- SiGe in P3m1, No. 156, neutral Si vacancy, 36-atom cell, Si-rich: PET-OMat-S (machine-learned potential) E_form 2.78 eV
- Hg3Zn3Se4Te2 in Cm, No. 8, neutral Te vacancy (next to 2 Hg and 2 Zn), 36-atom cell, from the pure elements: DFT-PBEsol E_form 1.40 eV
- Ge6C in R3m, No. 160, neutral Ge vacancy (site 4 of 12), 42-atom cell, C-rich: hybrid DFT (HSE06) (remark: doubtful: it includes the strain energy of another functional's geometry) E_form 2.70 eV
- Ge3Si2C3 in Fmm2, No. 42, neutral Ge on the Si site, 64-atom cell, from the pure elements: hybrid DFT (HSE06) E_form 0.85 eV
- Pb4S2SeTe in Pm, No. 6, neutral S on the Se site, 32-atom cell, from the pure elements: rVV10 E_form -0.16 eV
- Ca2PtSi in R3m, No. 160, neutral Si on the Pt site, 28-atom cell, from the pure elements: hybrid DFT (HSE06) (remark: doubtful: it includes the strain energy of another functional's geometry) E_form 1.50 eV
- KMgCl3 (potassium magnesium trichloride) in P4/mbm, No. 127, neutral K vacancy, 40-atom cell, from the pure elements: DFT (r2SCAN) E_form 5.84 eV
- In4Ga2As3Sb3 in Pm, No. 6, neutral Ga on the As site (site 2 of 3), 24-atom cell, from the pure elements: hybrid DFT (HSE06) (remark: doubtful: it includes the strain energy of another functional's geometry) E_form 1.65 eV
- Cu7P in Fm-3m, No. 225, neutral P on the Cu site (next to 12 Cu), 32-atom cell, P-rich: hybrid DFT (HSE06) (remark: doubtful: it includes the strain energy of another functional's geometry) E_form -0.44 eV
- ZrSiC2 in P3m1, No. 156, neutral C vacancy (4-fold site), 36-atom cell, from the pure elements: DFT (r2SCAN) E_form 1.08 eV
- MgZn2S3 in P63mc, No. 186, neutral Mg interstitial, 36-atom cell, from the pure elements: optB88-vdW (remark: doubtful: it includes the strain energy of another functional's geometry) E_form 1.92 eV
- Zr2Ta2MoC5 in C2/m, No. 12, neutral Mo on the Ta site, 30-atom cell, from the pure elements: SevenNet-0 (machine-learned potential) E_form 1.46 eV
- Sr4Pt3Ga in Pmm2, neutral Ga-on-Pt antisite (next to 2 Ga), 32-atom cell, from the pure elements: DFT (r2SCAN) E_form 1.23 eV
- WMo3C2 in P2, No. 3, neutral C vacancy (site 4 of 4), 24-atom cell, from the pure elements: DFT (LDA) (remark: doubtful: it includes the strain energy of another functional's geometry) E_form 1.40 eV
- HfTaNi6 in P-6m2, No. 187, neutral Ni vacancy (site 1 of 2), 24-atom cell, from the pure elements: MACE-MPA-0 (machine-learned potential) E_form 1.73 eV
- FrNiBr3 in P63/mmc, No. 194, neutral Ni vacancy, 30-atom cell, from the pure elements: DFT-PBEsol E_form 1.28 eV
- In2Ga2Al3N7 in R3m, No. 160, neutral Al vacancy (site 1 of 3), 42-atom cell, from the pure elements: DFT-PBEsol E_form 8.77 eV
- La8Ge5Sb in I-4, neutral La vacancy (3-fold site), 28-atom cell, from the pure elements: MS2 (remark: doubtful: it includes the strain energy of another functional's geometry) E_form 3.08 eV
- Ba2AgCuTe2F2 in P-4m2, No. 115, neutral Ag vacancy, 32-atom cell, from the pure elements: r2SCAN+rVV10 (remark: doubtful: it includes the strain energy of another functional's geometry) E_form 0.29 eV
- TiNbW4N6 in Pmm2, neutral Ti vacancy, 48-atom cell, from the pure elements: vdW-DF-cx (remark: doubtful: it includes the strain energy of another functional's geometry) E_form 2.46 eV
- Ba6S5Te in C2/m, No. 12, neutral H in an interstitial position, 36-atom cell, from the pure elements: r2SCAN+D3(BJ) E_form 1.59 eV
- La2IrRhP2O2 in P-4m2, No. 115, neutral O vacancy (site 2 of 2), 32-atom cell, from the pure elements: r2SCAN+D3(BJ) E_form 5.66 eV
- Ba8Pt2Pd3 in C2/m, No. 12, neutral Pd vacancy (site 1 of 2), 26-atom cell, from the pure elements: optB88-vdW (remark: doubtful: it includes the strain energy of another functional's geometry) E_form 0.61 eV
- Sr3Ga8 in P-1, No. 2, neutral Ga vacancy (site 2 of 4), 44-atom cell, Ga-rich: DFT (r2SCAN) E_form 1.98 eV
- Ba2AuGa3Al4 in P-4m2, No. 115, neutral Al on the Ga site (5-fold site), 30-atom cell, from the pure elements: hybrid DFT (HSE06) (remark: doubtful: it includes the strain energy of another functional's geometry) E_form 0.38 eV
- Nb4InGaB2 in P-6m2, neutral Ga-on-In antisite, 32-atom cell, from the pure elements: hybrid DFT (HSE06) (remark: doubtful: it includes the strain energy of another functional's geometry) E_form -0.12 eV
- Ca2VO3 in Immm, neutral Ca vacancy, 36-atom cell, from the pure elements: r2SCAN+D3(BJ) E_form 3.47 eV
- TaNb6C3N4 in Cm, No. 8, neutral Ta on the Nb site (site 6 of 6), 42-atom cell, from the pure elements: DFT-PBEsol E_form -0.07 eV
- La5Zn2Sn in I4/mcm, No. 140, neutral Sn on the Zn site, 32-atom cell, from the pure elements: r2SCAN+SOC (remark: doubtful: it includes the strain energy of another functional's geometry) E_form -1.46 eV
- Ti2AgAl3 in P3m1, No. 156, neutral Al on the Ag site, 24-atom cell, from the pure elements: BEEF-vdW E_form 0.18 eV
- Sc4AsSb2Bi in P2/m, neutral As-on-Bi antisite, 32-atom cell, from the pure elements: DFT (r2SCAN) E_form -1.51 eV
- Mg3Cd5S6Se2 in Cm, No. 8, neutral S vacancy (site 6 of 6), 32-atom cell, from the pure elements: DFT-PBEsol E_form 3.33 eV